Calculated properties

Within B3LYP-D4/C-PCM, the transition state in the aqueous cleavage of the Al-N bond of Al(OH)2(H2O)-NHAl(OH)2(H2O) (a cluster model of AlN) by water (helped by NH3) (3 further explicit waters, etchant at 1 mol/L, hydrolysis; at this point: Al-N breaks) is found to have an Al(central)–N(leaving) bond length of 2.913 Å and an imaginary frequency magnitude of 112 cm⁻¹.